{"compound": "Hf₂TiSnSe₈", "space_group": "#12", "method": "rVV10", "remark": "doubtful: the cell and its end members may not have kept one structure", "E_mix (ref. HfSnSe₄ and HfTiSe₄, both P3̄m1) [meV atom⁻¹]": 17.93}